Within r2SCAN, Ba6Ag3Ge5 (Cm) is found to have a DOS at EF of 0.29 per eV per atom.
Within r2SCAN, La2Pt6ZnP (Pmmn) is found to have a DOS at EF of 0.53 per eV per atom.
La2Co3Ru (Cm) was studied in r2SCAN, where its DOS at EF equals 0.74 per eV per atom.
Ba2Ir2Zn3Ga (Cm) was studied in r2SCAN, where its DOS at EF equals 0.58 per eV per atom.
Within r2SCAN, SrPt2Zn2 (I4/mmm) is found to have a DOS at EF of 0.32 per eV per atom.
Within r2SCAN, Pd2Au4Bi3 (C2/m) is found to have a DOS at EF of 0.34 per eV per atom.
SrCoSi2 (Cmcm) was studied in r2SCAN, where its DOS at EF equals 0.42 per eV per atom.
Nb2WFe (P4/mmm) was studied in r2SCAN, where its DOS at EF equals 0.71 per eV per atom.